Crystal, Symmetry, Case, Theory, Result
ferroelectric orthorhombic HfO2, -, "complex formed by a substitutional N impurity at the O site and a substitutional N impurity at the O site, q = +4, 4-coordinate O site, point group C1", RPBE at r2SCAN's lattice, d(N–N) at the defect 1.135 Å
rutile GeO2, P42/mnm, "N on O's site next to N on O's site, charge +2, C1 symmetry", DFT (r2SCAN), d(N–N) at the defect 1.228 Å; total magnetic moment (spin contribution) 0 μ_B